At the rev-vdW-DF2 level, the band of the symmetric C-H stretch of CH2 bonded to two C (mixed with the symmetric C-H stretch of CH2 bonded to C and Si; one mode per cell) at the reacting site after the step O-H* + Si(nPr)Cl3 → O-Si(nPr)Cl2* + HCl on amorphous SiO2 with 4.1 OH per nm² (1.5 nm² cell) (remark: not checked against measurements; one small patch, and a learned potential made the glass; the product may have lower forms) shows an integrated IR absorption intensity per cell, polarised along the surface normal of 1.0 km/mol.
At the r2SCAN+rVV10 level, the band of the Si-Si stretch of SiH2 bonded to Si (one mode per cell) at the reacting site after the step Si2H6(g) → Si2H5* + H* (at the two atoms of one dimer (bare Si and bare Ge)) on clean Si(001)-2×1 (2.4 nm² cell) (remark: not checked against measurements; this method's intensities are noisy on Si and Ge, and weak ones by twofold or more; the product may have lower forms) shows an integrated IR absorption intensity per cell, polarised along the surface normal of 1.4 km/mol.